Sr4TeSe3 (Pm-3m); PET-OMat-S (machine-learned potential); Poisson's ratio (Hill average) 0.233; longitudinal speed of sound in a polycrystal 4.010 km/s; transverse speed of sound in a polycrystal 2.365 km/s; elastic Debye temperature 243.0 K